With SCAN+rVV10, we obtain for a neutral Hg vacancy (site 2 of 2) in Cd3Hg2ZnTe6 in Pm (24-atom cell) a calculated widest gap near the Fermi level of 0.563 eV and a calculated gap between filled and empty levels of 0.000 eV.

With LDA, we obtain for a ScAu₂Si(110) slab in Cmcm, orthorhombic (film thickness 11.1 Å) a density of states within about 0.2 eV of the Fermi level of 0.548 states/eV per atom.

Calculations on silver on the gold site in Y₅Au₂Sb in I4/mcm, tetragonal (1 in every 8 substituted) with PBEsol yield a density of states within about 0.4 eV of the Fermi level of 0.913 states/eV per atom.

Calculations on a Ga₂NP(110) slab in Pmc2₁, orthorhombic (film thickness 9.1 Å) with r²SCAN yield an electron affinity of 3.83 eV.

As measured, undoped CdS (wurtzite, zincblende) has a band gap of 2.42 eV (300 K, direct). Calculations on Ca substituting for Cd in rock-salt CdS in Fm-3m (1 in 16) with r²SCAN yield a calculated widest gap near the Fermi level of 0.719 eV and a calculated gap between filled and empty levels of 0.719 eV.

Calculations on Sb substituting for As (next to 2 Ga and 2 In) in InGa3PAs3 in P1 (1 in 12) with HSE06 yield a calculated widest gap near the Fermi level of 0.794 eV and a calculated gap between filled and empty levels of 0.794 eV.

Calculations on a neutral carbon interstitial in Sr₃Pt₄Zn₄ in I-42m, tetragonal (33-atom supercell, elemental reference states) with r2SCAN+SOC (remark: doubtful: it includes the strain energy of another functional's geometry) yield a formation energy of 1.86 eV.

Calculations on an orthorhombic Np(001) slab (film thickness 8.3 Å) with r²SCAN yield a work function of 2.81 eV.

With PBEsol, we obtain for the (110) surface of Fr4HfTe4 in I-42m (16.4 Å film) a surface energy of 0.18 J/m².

With HSE06, we obtain for LiBa₂RuO₆ in R-3m, rhombohedral a largest spin moment on one atom of 0.580 μB.

Calculations on AgLuTe₂ in P-3m1, trigonal with HSE06 yield a calculated band gap of 1.36 eV.

With r²SCAN, we obtain for the (0001) surface of AuAg in P-3m1 (9.5 Å film) (remark: doubtful) a work function of 4.96 eV.

Calculations on La₂Cu₂P₃ in P-1, triclinic with HSE06 yield a density of states within about 0.4 eV of the Fermi level of 0.049 states/eV per atom.

Calculations on bromine on the iodine site (next to 2 In, 3 Rb and 1 Tl) in Rb₂TlInI₄ in P2/m, monoclinic (1 in every 16 substituted) with PBEsol yield a calculated widest gap near the Fermi level of 2.406 eV and a calculated gap between filled and empty levels of 2.406 eV.

Calculations on UOS in P4/nmm, tetragonal with HSE06 (remark: doubtful) yield a density of states within about 0.4 eV of the Fermi level of 0.023 states/eV per atom and a spin polarisation near the Fermi level of 99.49 %.

With r²SCAN, we obtain for a neutral carbon interstitial in Y₈SbTe₄Se₃ in R-3m, rhombohedral (simulation box of 32 atoms) a density of states within about 0.4 eV of the Fermi level of 0.360 states/eV per atom.

Calculations on mercury on the aluminum site (site 1 of 2) in GaAl₄N₂P₃ in I-4m2, tetragonal (1 in every 20 substituted) with r²SCAN (remark: doubtful) yield a net spin moment of the cell of 0.333 μB and a largest spin moment on one atom of 0.036 μB.

With BEEF-vdW, we obtain for YNiF₅ in C2/c, monoclinic (remark: not the ground state) a largest spin moment on one atom of 1.724 μB.

Calculations on Zn substituting for Pd in PtPdCu6 in P4/mmm (1 in 4) with LDA yield a density of states within about 0.4 eV of the Fermi level of 0.332 states/eV per atom.

With TASK, we obtain for the (11-20) surface of NiSiP2 in P3m1 (8.6 Å film) a density of states within about 0.2 eV of the Fermi level of 0.357 states/eV per atom.

Calculations on a ScNiC₂(100) slab in P4/nmm, tetragonal (film thickness 8.3 Å) with r2SCAN+rVV10 yield a surface energy of 2.47 J/m².

Experiment gives undoped CuInS2 (chalcopyrite, I-42d) a band gap of 1.53 eV. With HSE06, we obtain for niobium on the indium site in roquesite (CuInS₂) (1 in every 8 substituted) a calculated widest gap near the Fermi level of 0.716 eV, a calculated gap between filled and empty levels of 0.716 eV, a net spin moment of the cell of 2 μB and a largest spin moment on one atom of 1.398 μB.

With r²SCAN, we obtain for BaZnIn3 in I4mm a lattice constant a of 4.780 Å, a lattice constant c of 12.00 Å, a density of 6.627 g/cm³, a mean distance to the nearest neighbour of 2.930 Å and a shortest distance between two atoms of 2.692 Å.

With r2SCAN+D3(BJ), we obtain for selenium on the carbon site (site 3 of 3) in AgC₄N₃ in Cm, monoclinic (1 in every 16 substituted) a lattice constant a of 11.79 Å, a lattice constant b of 8.083 Å, a lattice constant c of 6.082 Å, a mean distance from the doped site to its nearest neighbour of 1.675 Å and a change in volume per atom of 1.963 %.

With mTASK, we obtain for iron on the manganese site in βII-Li₂MnSiO₄ (1 in every 4 substituted) a net spin moment of the cell of 19.01 μB and a largest spin moment on one atom of 4.619 μB.

With vdW-DF2, we obtain for a Ni₆Cu₅Al(001) slab in Immm, orthorhombic (film thickness 16.0 Å) a density of states within about 0.2 eV of the Fermi level of 0.850 states/eV per atom.

With PBEsol, we obtain for Ga₂Se₃S₂ in Cm, monoclinic a formation energy of -0.42 eV per atom.

With SevenNet-0 (machine-learned potential), we obtain for a ZnNbF₆(11-20) slab in P312, trigonal (film thickness 12.5 Å) a surface energy of 0.67 J/m².

Calculations on Sr2Cu4GeAs3 in P-4m2 with MS-B86bl yield a density of states within about 0.4 eV of the Fermi level of 0.309 states/eV per atom.

Calculations on Y₇Pt₂Se₂ in Imm2, orthorhombic with HISS yield a density of states within about 0.4 eV of the Fermi level of 0.551 states/eV per atom.

Calculations on an atomically thin sheet of NbWS₃Se in Pm, monoclinic (1-layer-thick film) with r2SCAN+D3(BJ) yield a formation energy of -0.96 eV per atom.

With EAM (force field), we obtain for MoPt₃Cu₂ in P4/mmm, tetragonal a volume of 13.8 Å³ per atom.